a-InGaZnO (In:Ga:Zn = 4:2:3), In atom (with a share of the trapped electrons; neighbours O at 2.08, 2.20, 2.34 and 2.37 Å; nearest metal In at 2.94 Å; 1.63 Å from the defect) at an O vacancy (charge 0; the missing O was bonded to 3 In; nearest metals In at 1.6 Å, In at 2.0 Å, In at 2.2 Å, Ga at 3.0 Å and Zn at 3.2 Å) by DFT-r2SCAN (remark: such values missed their lab check, which had only other elements; a learned potential made the glass) -> quadrupole coupling C_Q of ¹¹⁵In -240 MHz, field-gradient asymmetry η 0.49
polar Pca2₁ phase of HfO<sub>2</sub> with 6.25 cat.% Cd and compensating vacancies on 3.12% of O sites, stress-free, Hf<sub>30</sub>Cd<sub>2</sub>O<sub>62</sub> SQS supercell, one configuration by DFT-PBEsol (remark: not checked against measurements) -> Hill bulk modulus 206 GPa, Hill shear modulus 98 GPa